At the PET-OMat-S (machine-learned potential) level, AlGa2Ag3SeS5 (P1, triclinic) shows a formation energy per atom of -0.58 eV atom⁻¹.
According to OFR2, Al5FeTi4 (P4/mmm, tetragonal) has a mean density of states in a window of roughly ±0.2 eV centred on EF of 0.830 states/eV per atom.